Simulation summary

HfO2 (amorphous, 6.7 surface OH per nm²), Hf atom (in C7H11HfN; bonded to N and 5 C, and to 3 O of the surface) of the adsorbed product of the step O-H* + O-Hf(C5H5)(NMe2)2* → (O)2Hf(C5H5)(NMe2)* + HNMe2 (earlier: HfCp(NMe2)3 binds at O-H and loses NMe2 as HNMe2), coverage 0.84 per nm² / HSE06 ΔSCF on r²SCAN+rVV10 geometries (remark: its lab check passed, but had no case like this; one small patch, and a learned potential made the glass; its calibration, in a metal, may not carry over; the product may have lower forms; less sure for a transition metal in a compound) / binding energy Eb of the hafnium 4f7/2 level with respect to the vacuum level of the surface without adsorbates (calibrated to one measured line) 20.52 eV